{"compound": "orthorhombic Ga3Ni", "space_group": "Cmcm", "method": "r²SCAN", "minimum Ni–Ga interatomic distance [Å]": 2.43}
{"compound": "triclinic IrCuCa2O6", "space_group": "P-1", "method": "r2SCAN+U", "minimum Ir–O interatomic distance [Å]": 1.91, "minimum Cu–O interatomic distance [Å]": 1.94, "minimum Ca–O interatomic distance [Å]": 2.30}
{"compound": "orthorhombic Pt5RuTi2", "space_group": "Pbam", "method": "r²SCAN", "minimum Ti–Ru interatomic distance [Å]": 2.68, "minimum Ti–Pt interatomic distance [Å]": 2.69, "smallest platinum–platinum separation d_min [Å]": 2.73}
{"compound": "CoFeCl4", "space_group": "P-42c", "method": "r2SCAN+U+rVV10", "minimum Co–Cl interatomic distance [Å]": 2.28, "minimum Fe–Cl interatomic distance [Å]": 2.32}
{"compound": "Cs3KAg2As2", "space_group": "Pm", "method": "r2SCAN+rVV10", "minimum Ag–As interatomic distance [Å]": 2.53, "minimum K–As interatomic distance [Å]": 3.59, "minimum Cs–As interatomic distance [Å]": 3.60, "minimum Cs–K interatomic distance [Å]": 3.63, "smallest cesium–cesium separation d_min [Å]": 3.73}
{"compound": "AgBr5", "space_group": "P21/m", "method": "r2SCAN+rVV10", "smallest bromine–bromine separation d_min [Å]": 2.32, "minimum Ag–Br interatomic distance [Å]": 2.55}
{"compound": "LuMn2Si2", "space_group": "I4/mmm", "method": "r²SCAN", "minimum Mn–Si interatomic distance [Å]": 2.37, "minimum Lu–Si interatomic distance [Å]": 2.96}
{"compound": "hexagonal ZnRhBa", "space_group": "P-6m2", "method": "r²SCAN", "minimum Rh–Zn interatomic distance [Å]": 2.50, "minimum Ba–Zn interatomic distance [Å]": 3.43}